Calculated properties

## Sr2Ni3 (P-3m1, no. 164)
DFT-PBEsol results
bulk elastic modulus: 41 GPa

## MoAl (P4/nmm, no. 129)
r2SCAN+SOC results
density of states within about 0.4 eV of the Fermi energy: 0.484 states/eV per atom

## Y8Sb3Te4S (R-3m, no. 166), silicon at the antimony position, 1 out of 6
DFT-r2SCAN results
cell parameter a: 8.577 Å
lattice parameter c: 21.33 Å
average of the 6 shortest interatomic distances from the doping site: 2.833 Å
relative change in mean atomic volume: -0.871 %

## ordered Cd0.25Zn0.25Hg0.5Se0.75Te0.25 (Cm, no. 8)
DFT (LDA) results
remark: doubtful: it includes the strain energy of another functional's geometry
formation energy: -0.32 eV per atom

## chalcopyrite ZnSnAs2 (I-42d), Fe substituting for Sn, 1 in 10
DFT-r2SCAN results
total magnetization of the cell: 4 μB
largest local spin magnetic moment μ_spin: 3.445 μB

## Ag4Cu (R-3m, no. 166), (10-11) surface, 9.8 Å thin film
MACE-MPA-0 (machine-learned potential) results
E_surf: 0.78 J m⁻²

## InGa5AsSb5 (P3m1, no. 156), neutral vacant antimony site (site 5 of 5), supercell size: 36 atoms
optB88-vdW results
remark: doubtful: the moment doesn't fit the electron count, so bands are partly filled on this k-mesh
total magnetization of the cell: 0.549 μB
largest local spin magnetic moment μ_spin: 0.035 μB

## Mg4IrPtSi2 (P-6m2), (11-20) surface, 4.2 Å film
DFT-r2SCAN results
E_surf: 1.32 J m⁻²

## AlB2-type HfB2 (P6/mmm, no. 191), tellurium at the boron position, 1 out of 16
SevenNet-0 (machine-learned potential) results
ΔE_sub: 5.63 eV

## Pt2Si3 (P63/mmc, no. 194)
WC results
density of states within about 0.4 eV of the Fermi energy: 0.289 states/eV per atom

## LaPtAuSi2 (P4/nmm), (100) surface, 10.8 Å film
AM05 results
E_vac − E_F: 3.87 eV

## Ba3SbO6 (R-3, no. 148)
DFT-PBEsol results
density of states within about 0.4 eV of the Fermi energy: 0.800 states/eV per atom